Calculated properties

| formula | system | functional | remark | ¹⁷O quadrupole coupling constant (C_Q) [MHz] |
|---|---|---|---|---|
| amorphous InGaZnO4 generated with a cooling rate of 270 K/ps | O atom (bonded to 1 In, 1 Ga and 1 Zn; 3.47 Å from the defect) at interstitial H (charge +1; as a hydroxyl; nearest metals Ga at 2.3 Å, Zn at 2.5 Å, Zn at 2.6 Å, Ga at 2.6 Å and Zn at 2.8 Å) | LAK on r2SCAN geometries | such values missed their lab check; a learned potential made the glass; includes a lasting rearrangement of the glass | 4.11 |